First-principles data

rhombohedral Mn₄GeTe₅ [R3̄m] / optB88-vdW (remark: not the ground state) / density of states within about 0.2 eV of the Fermi energy: 0.580 states/eV per atom / spin polarization near EF: -20.64 % / highest spin moment of any atom: 4.172 Bohr magnetons
Zr2WSi2 [P4/mbm], +2.4% biaxial strain in the (001) plane / TM / density of states within about 0.2 eV of the Fermi energy: 0.320 states/eV per atom / E_strained − E_unstrained: 20.43 meV per atom / direction-averaged in-plane stress σip (positive for tension): 7.915 GPa
RuFe2ZnC [P4/mmm], at 15 GPa / GGA-PBEsol / density of states within about 0.2 eV of the Fermi energy: 0.742 states/eV per atom / spin polarization near EF: -9.21 % / highest spin moment of any atom: 1.605 Bohr magnetons / E_MAE (easy axis > 0): 0.097 meV per atom / Ku: 1.473 MJ/m³ / orbital magnetic moment μL of the most magnetic species: 0.041 Bohr magnetons
Pt8Ag [I4/mmm] / LDA (VWN) / density of states within about 0.2 eV of the Fermi energy: 1.161 states/eV per atom
rhombohedral SbSe₂ [R3̄m] / LDA / density of states within about 0.2 eV of the Fermi energy: 0.629 states/eV per atom
tetragonal Mg₄BaGeSi₂ [P4/mmm] / HSEsol / density of states within about 0.2 eV of the Fermi energy: 0.091 states/eV per atom
tetragonal Pd₄MnTi₃ [P4/mmm] / SG4 / density of states within about 0.2 eV of the Fermi energy: 0.636 states/eV per atom
trigonal Zr₂HfSe₃Te₃ [P3m1] / LDA / density of states within about 0.2 eV of the Fermi energy: 0.233 states/eV per atom
trigonal In₂Ni₃ [P3̄m1] / r²SCAN+SOC / density of states within about 0.2 eV of the Fermi energy: 0.788 states/eV per atom
tetragonal RhAuBaP₂ [I4̄m2] / optB88-vdW / density of states within about 0.2 eV of the Fermi energy: 0.786 states/eV per atom
Ta2N [P-31m], -2.4% uniaxial strain along [1-100] / optPBE-vdW / density of states within about 0.2 eV of the Fermi energy: 0.365 states/eV per atom / uniaxial stress (tension positive): -7.890 GPa
rhombohedral Fe₂CuIO₆ [R3], constrained to the CuNi₂IO₆ lattice / GGA-PBEsol / density of states within about 0.2 eV of the Fermi energy: 0.532 states/eV per atom / spin polarization near EF: -92.25 % / highest spin moment of any atom: 3.446 Bohr magnetons
monoclinic Re₂TaAl₅Ti [Cm], constrained to the TiAl₅TaMn₂ lattice / AM05 / density of states within about 0.2 eV of the Fermi energy: 0.505 states/eV per atom
monoclinic SnAg₂SbSe₄ [P2/m], constrained to the Ag₂SnSbTe₄ lattice / rMS-RPBEl / density of states within about 0.2 eV of the Fermi energy: 0.291 states/eV per atom
trigonal Nb₃TaC₂N₂ [P3m1] / r²SCAN / density of states within about 0.2 eV of the Fermi energy: 0.491 states/eV per atom
orthorhombic CoNb₅ [Cmmm] / LDA / density of states within about 0.2 eV of the Fermi energy: 0.975 states/eV per atom
trigonal Re₇Nb₂ [P3̄m1], constrained to the V₂Re₇ lattice / sX-LDA / density of states within about 0.2 eV of the Fermi energy: 0.702 states/eV per atom
tetragonal Hg₂ZrSb [I4̄m2], (001) biaxial strain, ε = -0.8% / r²SCAN / density of states within about 0.2 eV of the Fermi energy: 0.482 states/eV per atom / mean Fermi speed: 4.621 10⁵ m/s / E_strained − E_unstrained: 1.242 meV per atom / direction-averaged in-plane stress σip (positive for tension): -1.223 GPa
tetragonal PdFeCo₂ [P4/nmm] / HSE06 / density of states within about 0.2 eV of the Fermi energy: 0.354 states/eV per atom / spin polarization near EF: -43.47 % / highest spin moment of any atom: 3.163 Bohr magnetons
MnFe2Co4Pt2 [P3m1] / HSE06 (remark: doubtful: the cells may be in different spin or electronic states, so their differences needn't come from the stated change) / density of states within about 0.2 eV of the Fermi energy: 0.325 states/eV per atom / spin polarization near EF: -23.56 % / highest spin moment of any atom: 3.667 Bohr magnetons
HfCo2Al5 [I4/mmm] / GGA-PBEsol / density of states within about 0.2 eV of the Fermi energy: 0.464 states/eV per atom
monoclinic PdNiPt₂Zr₄ [Pm] / HSE06 / density of states within about 0.2 eV of the Fermi energy: 0.514 states/eV per atom
tetragonal Ag₂SmGe₂ [I4/mmm], (001) biaxial strain, ε = -2% / mTASK / density of states within about 0.2 eV of the Fermi energy: 1.242 states/eV per atom / spin polarization near EF: 81.07 % / highest spin moment of any atom: 5.455 Bohr magnetons
TiVAs [P-62m], on the lattice of TiCrAs / MS-B86bl / density of states within about 0.2 eV of the Fermi energy: 0.435 states/eV per atom / spin polarization near EF: -37.81 % / highest spin moment of any atom: 1.271 Bohr magnetons
Au8In [I4/mmm] / r²SCAN (remark: doubtful) / density of states within about 0.2 eV of the Fermi energy: 0.314 states/eV per atom
GaCr₂C MAX phase, (0001) biaxial strain, ε = -2% / GGA-PBEsol / density of states within about 0.2 eV of the Fermi energy: 0.737 states/eV per atom / E_strained − E_unstrained: 9.477 meV per atom / direction-averaged in-plane stress σip (positive for tension): -7.480 GPa
hexagonal Cu₆WTi₂ [P6/mmm] / optB88-vdW / density of states within about 0.2 eV of the Fermi energy: 0.375 states/eV per atom
rhombohedral In₂CO [R3̄m], (0001) biaxial strain, ε = -0.8% / r²SCAN / density of states within about 0.2 eV of the Fermi energy: 0.100 states/eV per atom / E_strained − E_unstrained: 1.780 meV per atom / direction-averaged in-plane stress σip (positive for tension): -2.243 GPa
trigonal MnS₂ [P3̄m1] / rev-vdW-DF2 / density of states within about 0.2 eV of the Fermi energy: 0.505 states/eV per atom / mean Fermi speed: 2.501 10⁵ m/s / spin polarization near EF: -25.21 % / highest spin moment of any atom: 2.736 Bohr magnetons / E_MAE (easy axis > 0): -0.033 meV per atom / Ku: -0.310 MJ/m³; vs lab value: MnS2 (Pa-3): ordered moment = 5 μB (for Mn, 4.2 K)
trigonal Au₂Sr₂AsSb [P3m1], constrained to the Ca₂Au₂AsSb lattice / r²SCAN / density of states within about 0.2 eV of the Fermi energy: 0.036 states/eV per atom
cubic Co₄IrZr [F4̄3m] / LDA / density of states within about 0.2 eV of the Fermi energy: 1.429 states/eV per atom / spin polarization near EF: -53.04 % / highest spin moment of any atom: 1.326 Bohr magnetons / E_MAE (easy axis > 0): 0.000 meV per atom / Ku: 0.000 MJ/m³ / orbital magnetic moment μL of the most magnetic species: 0.061 Bohr magnetons
rhombohedral Co₂Ni₂Ru₃ [R3̄m], constrained to the Ru₃Rh₂Co₂ lattice / GGA-PBEsol / density of states within about 0.2 eV of the Fermi energy: 1.346 states/eV per atom / spin polarization near EF: -46.57 % / highest spin moment of any atom: 1.693 Bohr magnetons